Computed values

* Sr3Sc2O6 (I4/mmm, No. 139): r²SCAN+rVV10 electron band mass 1.31 m0
* rocksalt ZrC (Fm-3m, No. 225), uniaxial strain ∥ [111]: -2%: rev-vdW-DF2 DOS near E_F (about ±0.2 eV) 0.151 states/eV per atom, average band velocity magnitude at E_F 5.399 10⁵ m/s, strain energy per atom 6.265 meV per atom, σ (uniaxial, tension positive) -7.707 GPa
* BaPdGa (P-6m2, No. 187): HSE06 hybrid DFT (remark: without LO-TO splitting) ω_max(Γ) 169 1/cm
* Ba2Lu2O5 (P4/mmm): PBEsol+SOC calculated E_g 1.89 eV
* Hg2Zn4S3Se3 (P3m1, No. 156): PET-OMAD-S (machine-learned potential) Hill-averaged shear modulus G_H 23.27 GPa, E_Hill 62.13 GPa, elastic modulus C11 93.06 GPa, elastic modulus C12 49.65 GPa, elastic modulus C13 41.29 GPa, elastic modulus C33 115.6 GPa
* MnO (P6_3mc, No. 186), at the lattice parameters of CdO: TPSS largest atomic spin magnetic moment 4.530 μ_B [experiment: unstrained MnO (Fm-3m): ordered moment 4.79 μB (for Mn)]
* Ba4In3Ga3Si2 (Imm2, No. 44): DFT (PBEsol) heat of formation -0.43 eV/atom
* Al2Tl2TeSe3 (P3m1, No. 156): HSE06 hybrid DFT (remark: doubtful) calculated E_g 0.21 eV
* NbMo4 (R-3m, No. 166), at the lattice parameters of VMo4: HSE06 hybrid DFT lowest q = 0 optical phonon frequency ν_opt (minus sign if imaginary) 232.2 1/cm
* In2B4P3Sb3 (P3m1): r2SCAN meta-GGA lowest q = 0 optical phonon frequency ν_opt (minus sign if imaginary) 40.59 1/cm
* L12-ordered Au3Cu, uniaxial strain ∥ [111]: -3%: EAM (force field) strain energy per atom 6.750 meV per atom, σ (uniaxial, tension positive) -4.786 GPa
* ScGe2SbSe4S (Cm, No. 8): HSE06 hybrid DFT cell volume per atom 25.4 A^3/atom